According to r2SCAN, W5Mo(001) in #65 (W2Mo termination above 3 W) has an electron work function of 4.75 eV. At the r²SCAN with HSE06 band edges level, a native copper interstitial in LiCuCO3 in #14 (remark: further charges may be stable) shows a (+1/-1) level relative to the valence band maximum of 1.80 eV and a (+1/-1) level's depth below the conduction band minimum of 1.76 eV. At the r²SCAN+rVV10 with HSE06 band edges level, nitrogen at the selenium position in CsTeSe3 in #14 (Wyckoff 4e, fractional coordinates (0.12, 0.6, 0.47), defect formation energy minimized over allowed chemical potentials) (remark: further charges may be stable) shows an E_form (E_F at midgap) of 3.04 eV. According to r²SCAN+rVV10, In2TeSe in P-6m2 has a calculated bandgap energy of 0.40 eV. At the r²SCAN with HSE06 band edges level, tantalum at the hafnium position in OI-hafnium dioxide shows a zero-phonon line (ZPL) for hole capture at q = 0 of 4.66 eV, an E_rel (h⁺ capture at q = 0) of 0.83 eV, an average phonon energy for hole capture in charge state 0 of 77 meV, a lower limit on the Huang–Rhys factor for hole capture by a center of charge 0 of 10.7, a classical activation barrier to radiationless hole capture at a centre of charge 0 of 4.44 eV and an E_em (radiative h⁺ capture, initial charge 0) of 3.83 eV. According to HSE06, BaZn2V2O8(0001) in #147 (O termination above Zn, from the bulk band edges) has an ionization potential (IP) of 9.72 eV. According to r²SCAN with HSE06 band edges, O vacancy in Sr2AlNbO6 in Fm-3m has a zero-phonon line (ZPL) for hole capture at q = +1 of 3.22 eV, an E_rel (h⁺ capture at q = +1) of 1.07 eV, an average phonon energy for hole capture in charge state +1 of 63 meV, a lower limit on the Huang–Rhys factor for hole capture by a center of charge +1 of 16.9, a classical activation barrier to radiationless hole capture at a centre of charge +1 of 1.08 eV and an E_em (radiative h⁺ capture, initial charge +1) of 2.15 eV. According to r²SCAN with HSE06 band edges, interstitial Mg in CaMgP2O7 in P-1 (in the growth that favours it most) (remark: further charges may be stable) has an E_form (E_F at midgap) of 2.98 eV.